DFT (r2SCAN) predicts that the (11-1) surface of Ba3Nb2O7(O2) in Cm has a surface energy of 0.62 J/m2.
DFT-PBEsol gives PdPtInPb(131) surface in Cmcm a surface energy of 0.86 J/m2.
r2SCAN+rVV10 gives Na$_{2}$Mo$_{3}$Te$_{4}$($\bar{1}$11) surface in P$\bar{1}$ a surface energy of 0.39 J/m2.
DFT (r2SCAN) predicts that MgZnSnO$_{4}$(001) surface in P4$_{1}$22 (remark: may be polar) has a surface energy of 1.82 J/m2.
DFT (r2SCAN) predicts that Mg$_{2}$Pd$_{6}$B(110) surface in Fm$\bar{3}$m has a surface energy of 1.66 J/m2.
DFT (r2SCAN) gives the (100) surface of zinc orthovanadate (Zn$_{3}$V$_{2}$O$_{8}$) in P2$_{1}$/c a surface energy of 0.59 J/m2.
DFT (r2SCAN) gives CaIr$_{2}$Be$_{2}$(001) surface in I4/mmm a surface energy of 1.57 J/m2.
r2SCAN+rVV10 predicts that Ge$_{3}$Si$_{5}$(10$\bar{1}$0) surface in P$\bar{3}$m1 has a surface energy of 1.29 J/m2.
DFT (r2SCAN) gives the (010) surface of strontium orthosilicate (Sr$_{2}$SiO$_{4}$) in Pnma a surface energy of 0.98 J/m2.
DFT (r2SCAN) gives Y$_{3}$Ni$_{8}$(310) surface in Im$\bar{3}$m a surface energy of 1.74 J/m2.
DFT (r2SCAN) gives BiZn$_{6}$Al$_{6}$Ir$_{5}$O$_{24}$(0001) surface in P$\bar{3}$m1 a surface energy of 0.73 J/m2.
DFT (r2SCAN) gives YRh$_{5}$(21$\bar{3}$1) surface in P6/mmm a surface energy of 1.99 J/m2.
DFT (r2SCAN) predicts that the (101) surface of SmNiSn in Pnma (no spin) has a surface energy of 1.01 J/m2.
DFT (r2SCAN) gives La$_{2}$MnNbO$_{6}$(010) surface in P2$_{1}$/c a surface energy of 0.98 J/m2.
r2SCAN+rVV10 gives the (0001) surface of cobalt diselenide (CoSe$_{2}$) in P$\bar{3}$m1 (nonmagnetic calculation) a surface energy of 0.36 J/m2.
r2SCAN+rVV10 predicts that Pb$_{15}$MoS$_{16}$(211) surface in I4/mmm has a surface energy of 0.44 J/m2.